Simulation summary

## Nb2Tc (I4/mmm)
DFT (r2SCAN) results
atomic volume: 17 A^3/atom

## GdPtAs (#194)
DFT (r2SCAN) results
K0: 119 GPa

## Mn2OSe (P-4m2)
DFT (r2SCAN) results
formation energy: -1.4 eV per atom

## Pb3Nb4O13 (#160)
DFT (r2SCAN) results
crystallographic density Dx: 6.66 g/cm³
signed distance to the hull of all other phases (positive above): 9 meV atom⁻¹
cohesive energy of the solid: 6.03 eV per atom